Computed values

r2SCAN+rVV10 predicts that Ge1 S7 Sb4 (P2_1/m) has a compression modulus of 28 GPa.
r²SCAN predicts that Au1 In2 Sr1 (P2_1/m) has a 5d-projected electron count per Au site in the occupied bands of 9.7, an occupied Au 5d band centre relative to EF of -4.90 eV, a 5s-projected electron count per In site in the occupied bands of 1.3, an occupied In 5s band centre relative to EF of -5.57 eV, a 5p-projected electron count per In site in the occupied bands of 2.5 and an occupied In 5p band centre relative to EF of -2.45 eV.
r²SCAN predicts that Ga2 Pt3 Sb1 (Cmcm) has an average QTAIM atomic volume of Pt of 21.2 Å³, an average QTAIM atomic volume of Ga of 13.0 Å³ and an average QTAIM atomic volume of Sb of 19.1 Å³.
r²SCAN gives Bi1 F1 Mo1 O4 (C2/m) an electron mass parallel to the a-axis of 1.6 m_e, an electron effective mass me* along the b direction of 3.0 m_e and an effective electron mass along c* of 5.4 m_e.